First-principles data

the reaction NiCp(NO)* → Ni(Cp)* + NO* on Ni/Si-terminated NiSi(111) precovered with 1.9 (Cp) per nm², 1.54 nm² cell by rev-vdW-DF2 (remark: this method missed its lab check on clean surfaces' barriers; the clean surface's cell may differ in width) → energy of the transition state less that on the clean surface, both relative to the gas 0.33 eV